Computed values

According to DFT-r2SCAN, MgCd$_{4}$Se$_{2}$Te$_{3}$ (I$\bar{4}$m2) has a directional harmonic mean hole mass ⟨1/m$_{h}$*⟩⁻¹ of 0.289 mₑ.

At the TASK level, LiMgAgTe$_{2}$ (I$\bar{4}$m2) (remark: doubtful) shows a directional harmonic mean hole mass ⟨1/m$_{h}$*⟩⁻¹ of 0.540 mₑ.

According to DFT-PBEsol, Mg$_{4}$CdZnO$_{6}$ (P2/m) has a directional harmonic mean hole mass ⟨1/m$_{h}$*⟩⁻¹ of 1.082 mₑ, a polycrystalline shear modulus in the Voigt-Reuss-Hill approximation of 85.08 GPa, a VRH Young's modulus of 216.2 GPa, a VRH Poisson's ratio of 0.271 and a longitudinal sound speed in the polycrystalline material of 7.280 km s⁻¹.

According to DFT-r2SCAN, In$_{2}$GaAl$_{2}$Sb$_{5}$ (Imm2) has a directional harmonic mean hole mass ⟨1/m$_{h}$*⟩⁻¹ of 0.109 mₑ.

According to r²SCAN+D3(BJ)-ATM, SrAs$_{2}$Se$_{2}$S$_{2}$ (P1) (remark: doubtful) has a directional harmonic mean hole mass ⟨1/m$_{h}$*⟩⁻¹ of 1.320 mₑ.

At the r²SCAN+rVV10 level, Cd$_{3}$Sb$_{2}$S$_{4}$Te$_{2}$ (R$\bar{3}$m) shows a directional harmonic mean hole mass ⟨1/m$_{h}$*⟩⁻¹ of 0.592 mₑ.

At the DFT-r2SCAN level, Y$_{2}$InTaO$_{7}$ (Ama2) (remark: doubtful) shows a directional harmonic mean hole mass ⟨1/m$_{h}$*⟩⁻¹ of 2.193 mₑ.

According to DFT-r2SCAN, Sr$_{2}$ZnO$_{2}$I$_{2}$ (C2/m) has a directional harmonic mean hole mass ⟨1/m$_{h}$*⟩⁻¹ of 1.092 mₑ.

At the TASK level, HgZn4S3Te2 (Imm2) shows a directional harmonic mean hole mass ⟨1/m$_{h}$*⟩⁻¹ of 0.523 mₑ.

According to r²SCAN+rVV10, Hf$_{3}$Pt$_{2}$SSe$_{9}$ (P3m1) has a directional harmonic mean hole mass ⟨1/m$_{h}$*⟩⁻¹ of 0.810 mₑ.

At the TM level, RbCsPtC2 (P3m1) (remark: doubtful) shows a directional harmonic mean hole mass ⟨1/m$_{h}$*⟩⁻¹ of 0.364 mₑ.

At the rev-vdW-DF2 level, Sn$_{4}$Se$_{5}$S$_{3}$ (Cm) (remark: doubtful: the gap is so narrow that the bands may be inverted) shows a directional harmonic mean hole mass ⟨1/m$_{h}$*⟩⁻¹ of 0.620 mₑ.

According to SOGGA11, SrCa2In2As4 (C2/m) has a directional harmonic mean hole mass ⟨1/m$_{h}$*⟩⁻¹ of 0.310 mₑ.

According to r²SCAN+SOC, CaCd2ZnTe4 (R3m) has a directional harmonic mean hole mass ⟨1/m$_{h}$*⟩⁻¹ of 0.333 mₑ.

At the DFT-r2SCAN level, MgAl$_{2}$Se$_{2}$S$_{2}$ (P2) shows a directional harmonic mean hole mass ⟨1/m$_{h}$*⟩⁻¹ of 1.017 mₑ, a highest Γ-point phonon frequency of the simulation cell of 463.8 cm^-1 and an excess enthalpy over a mechanical mixture of P$\bar{4}$2m MgAl$_{2}$Se$_{4}$ and P$\bar{4}$2m MgAl$_{2}$S$_{4}$ of 3.173 meV atom⁻¹.

According to r²SCAN+D3(BJ)-ATM, LaGaOS$_{2}$ (Pca2$_{1}$) has a directional harmonic mean hole mass ⟨1/m$_{h}$*⟩⁻¹ of 0.710 mₑ.